DFT results

| formula | space group | case | theory | remark | result |
|---|---|---|---|---|---|
| Ni₄Zn | R3̄m | (101̄1) surface plane, 6.5 Å thick layer | HSE06 hybrid DFT | doubtful: the cells may be in different spin or electronic states, so their differences needn't come from the stated change | work function 4.21 eV |
| Co2FeAl | Fm-3m | Zn substituting for Co, 1 in 16 | HISS | - | N(E) within ~0.4 eV of EF 0.257 states/eV per atom; near-EF spin polarization -3.24 %; largest on-site spin moment 3.309 Bohr magnetons |
| In3GaAl2P6 | C222 | - | r2SCAN meta-GGA | - | E_form -0.50 eV/atom |
| Pd5In2Ge | Pbam | (100) surface, 14.0 Å film | rev-vdW-DF2 | - | work function 4.55 eV |